- (010) ordered NbW<sub>0.5</sub>Mo<sub>0.5</sub> surface in Cmmm, 6.8 Å thin film: GGA-PBEsol γ<sub>surf</sub> 2.94 J m⁻²
- alpha-AgF2 in Pbca: r2SCAN+rVV10 D(E) averaged from about 0.4 eV below to about 0.4 eV above E<sub>F</sub> 0.532 states/eV per atom
- (11-20) ordered SnS<sub>0.5</sub>Se<sub>0.5</sub> surface in R-3m, 4.1 Å thin film: GGA-PBEsol electron affinity 3.64 eV
- HfSSe, two-dimensional crystal: GGA-PBEsol electron affinity 5.06 eV
- YOI in P4/nmm, two-dimensional crystal, 1-layer: PBE+D3(BJ) cleavage energy 0.30 J m⁻²
- ZrS<sub>2</sub> in P2<sub>1</sub>/c, neutral Cu in an interstitial position, supercell size: 24 atoms: GGA-PBEsol displacement d<sub>max</sub> of the most displaced host atom 0.252 Å
- GaAl<sub>3</sub>Cd<sub>2</sub>Se<sub>8</sub> in C2: GGA-PBEsol mean atomic volume 25.3 Å³/atom
- Sr3CaMg8 in P3m1: GGA-PBEsol (remark: doubtful) D(E) averaged from about 0.4 eV below to about 0.4 eV above E<sub>F</sub> 0.766 states/eV per atom
- PbSO<sub>3</sub> in P2<sub>1</sub>/m: MS2 calculated E<sub>g</sub>^dir 3.503 eV
- (111) face-centered cubic Cu surface, 12.6 Å thin film: r²SCAN work function φ 4.80 eV [expt.: work function = 4.9 eV (single crystal, (111) face, photoemission)]
- (010) NiFeB<sub>2</sub> surface in P2<sub>1</sub>/m, 7.5 Å thin film: GGA-PBE (remark: doubtful) electron affinity 5.01 eV
- (001) SeS surface in P4/mmm, 11.0 Å thin film: PW91 (remark: doubtful: it includes the strain energy of another functional's geometry) γ<sub>surf</sub> 0.07 J m⁻²
- HfTa2C3 in I4/mmm, (001) surface, 13.5 Å film: GGA-PBE D(E) averaged from about 0.2 eV below to about 0.2 eV above E<sub>F</sub> 0.320 states/eV per atom
- Sr3CaHF7 in Amm2, neutral Ca interstitial, 24-atom cell: HSE06@PBE calculated widest band gap in the vicinity of the Fermi level 5.152 eV, calculated E<sub>gap</sub> (HOMO-LUMO) 1.135 eV
- Ti3GeN4O2 in P1: MACE-MPA-0 (machine-learned potential) v<sub>t</sub> (polycrystal) 3.033 km s⁻¹, Debye temperature (elastic) 397.7 K
- YSc2InN4 in I-4m2, neutral Sc vacancy (site 1 of 2), under -0.75% of biaxial strain in the (001) plane, 40-atom cell: GGA-PBEsol mean outward NN displacement Δr around the defect 0.210 Å, displacement d<sub>max</sub> of the most displaced host atom 0.249 Å
- GaInPAs in P1: GGA-PBEsol cell parameter a 4.075 Å, b-axis length 7.064 Å, unit-cell edge length c 10.81 Å
- ordered In<sub>0.5</sub>Ga<sub>0.5</sub>S in R3m, two-dimensional crystal, 1-layer: PBE+D3(BJ) (remark: doubtful) electron affinity 4.55 eV
- fluorite-type CoSi2 in Fm-3m, (111) surface, 6.2 Å film: MACE-MPA-0 (machine-learned potential) γ<sub>surf</sub> 1.47 J m⁻²
- CrNaS<sub>2</sub> in P-3m1: MACE-MPA-0 (machine-learned potential) formation energy from the elements -0.93 eV/atom
- Ba3CaZr4O12 in P-42m: HSE03 (remark: doubtful: it includes the strain energy of another functional's geometry) mixing energy relative to BaZrO<sub>3</sub> and CaZrO<sub>3</sub> in the I4/mcm structure 19.59 meV/atom
- (11-20) trigonal NbLiO<sub>3</sub> surface, 10.4 Å thin film: DFT-LDA (remark: doubtful: it includes the strain energy of another functional's geometry) γ<sub>surf</sub> 1.48 J m⁻²
- (100) MgSr<sub>2</sub>B<sub>2</sub>O<sub>6</sub> surface in C2/m, 7.9 Å thin film: PBE0@PBE electron affinity 0.62 eV
- W<sub>3</sub>Si<sub>4</sub>Ge<sub>2</sub> in Fmm2: SevenNet-l3i5 (machine-learned potential) mean atomic volume 14.3 Å³/atom
- BiSbTe<sub>3</sub> in Cm: SevenNet-0+D3(BJ) (machine-learned potential) lowest optical phonon frequency at Γ (imaginary shown as negative) 28.97 cm-1
- (0001) 4H-Ag surface, 16.4 Å thin film: r²SCAN average distance from each atom to its closest neighbor 2.896 Å, z<sub>max</sub> − z<sub>min</sub> of the slab's atomic positions 14.18 Å, smallest interatomic separation 2.893 Å
- SiSn in P-6m2: PET-OMAD-S (machine-learned potential) mean atomic volume 26.8 Å³/atom
- (010) anticotunnite Rb<sub>2</sub>S surface, 5.0 Å thin film: PET-OMat-S (machine-learned potential) γ<sub>surf</sub> 0.13 J m⁻²
- monoclinic Sb₂SSeTe in Pm, #6, 2D form, 1-layer: PBEsol+D3(BJ) (remark: doubtful) valence band maximum below the vacuum level 5.14 eV
- ordered Ga<sub>0.2</sub>Al<sub>0.8</sub>P in Cm, neutral Cu in an interstitial position, 30-atom supercell, referenced to the pure elements: PET-OMat-S (machine-learned potential) E<sub>form</sub> 1.25 eV
- (11-20) ordered Cs<sub>0.5</sub>Na<sub>0.5</sub>Cl surface in R-3m, 11.1 Å thin film: HSE06@PBE valence band maximum below the vacuum level 6.63 eV
- SrLi<sub>4</sub>B<sub>2</sub>O<sub>6</sub> in P4<sub>2</sub>/mnm: GGA-PBE formation energy from the elements -2.45 eV/atom